Ag₅PtZn₆ (Immm) was studied in r²SCAN, where its stiffness matrix element C44 equals 68.6 GPa, its stiffness matrix element C55 equals 6.2 GPa and its stiffness matrix element C66 equals 61.3 GPa.
Co4AsP3 (Pm) was studied in r²SCAN, where its ρλ along the worst axis equals 22.2 ×10⁻¹⁶ Ω m² and its spin polarisation of the current equals 19 %.
La₂Pt₅Si (Imm2) was studied in r²SCAN (remark: metallic, and in good metals electrons carry most of the heat), where its B/G equals 5.98, its longitudinal speed of sound equals 3.51 km s⁻¹, its sound velocity vT (shear mode) equals 1.30 km s⁻¹, its average sound velocity equals 1.47 km s⁻¹, its θD equals 158 K and its κL,min equals 0.44 W m⁻¹ K⁻¹.
Cl₆GaTl₅ (C2/m) was studied in r2SCAN+rVV10, where its formation energy equals -1.09 eV per atom.
AgCu₅Pd₆ (Cmmm) was studied in r²SCAN, where its electron occupation of the 4d subshell per palladium atom equals 9.5, its normalized first moment of the occupied Pd 4d projected density of states about EF equals -2.45 eV, its electron occupation of the 3d subshell per copper atom equals 9.8, its normalized first moment of the occupied Cu 3d projected density of states about EF equals -2.11 eV, its electron occupation of the 4d subshell per silver atom equals 9.8 and its normalized first moment of the occupied Ag 4d projected density of states about EF equals -4.48 eV.
Within r²SCAN, BaO₁₂Ru₃ (R3c) is found to have a Ba 5d projected DOS at the Fermi level (states/eV per Ba atom) of 0.15, a Ru 4d projected DOS at the Fermi level (states/eV per Ru atom) of 1.48 and an O 2p projected DOS at the Fermi level (states/eV per O atom) of 0.60.
Within r2SCAN+SOC, Be₂F₆Sr (C2/c) is found to have a r2SCAN Eg w/ SOC of 8.24 eV.
Within r²SCAN, PrAlGe (I41md) is found to have a Fermi-level density of states of 0.058 per eV per atom.
Within r²SCAN, In₃PtSc₄ (P4/mmm) is found to have a shortest Sc–Pt distance of 2.82 Å and a shortest Sc–In distance of 3.13 Å.
Within r²SCAN, AuB₂Pt₂ (I4/mmm) is found to have an ε′(633 nm) of 11 and an imaginary dielectric function ε2(633 nm) of 13.
Within r2SCAN+U, BaNiO₆Se₂ (C2/c) is found to have a μ0M of 0.15 T.
Within r²SCAN, BaPrTcN4 (P21/m) is found to have a volume per atom of 18.2 A^3/atom.
Within r²SCAN, Bi4PdO7 (C2/m) is found to have an electron occupation of the 6s subshell per bismuth atom of 1.8, a DOS-weighted average of E − E_VBM over occupied Bi 6s states of -9.18 eV, an electron occupation of the 6p subshell per bismuth atom of 1.3, a DOS-weighted average of E − E_VBM over occupied Bi 6p states of -4.51 eV, an electron occupation of the 4d subshell per palladium atom of 8.5 and a DOS-weighted average of E − E_VBM over occupied Pd 4d states of -2.77 eV.
Within r²SCAN, AsLaPd (P-6m2) is found to have an unscreened Drude plasma energy of 2.01 eV, an unscreened plasma energy (minimum over polarisation directions) of 1.66 eV, a lowest-energy plasmon of 12.80 eV, a solar absorptivity of the opaque material of 56 %, a luminous transmittance T_lum for a 10 nm thin film of 27 % and a width of the photon-energy range with hyperbolic dispersion of 0.00 eV.
C₁₅H₈N₂OS (P2₁) was studied in r2SCAN+rVV10, where its electron effective mass for density of states calculations equals 10 m_e, its effective density of states at the conduction band edge at room temperature equals 8.4e+20 per cm³, its energy distance from the lowest conduction band to the next equals 0.00 eV, its effective mass (holes) equals 2.7 m_e, its hole density-of-states effective mass equals 3.2 m_e and its valence band effective density of states Nv at room temperature equals 1.5e+20 per cm³.
Within r2SCAN+rVV10, Co2Te2BrCl (Pmm2) is found to have a plasma energy ħω_p of 0.58 eV, an RMS Fermi velocity of 1.63 ×10⁵ m/s, a resistivity–mean free path product (ρλ) of 257 ×10⁻¹⁶ Ω m², a smallest principal plasma frequency of 0.28 eV, a highest plasma frequency ωp in any direction of 0.86 eV and a product of bulk resistivity and mean free path (ρ0λ) along the optimal axis of 133 ×10⁻¹⁶ Ω m².